Computed values

Calculations on grain boundary diffusion of Cr along the Σ5 (310)[001] symmetric tilt grain boundary in fcc Au with r²SCAN (remark: this method missed its lab check) yield a migration energy of the substitutional chromium–gold vacancy complex along [1-30] of 0.72 eV.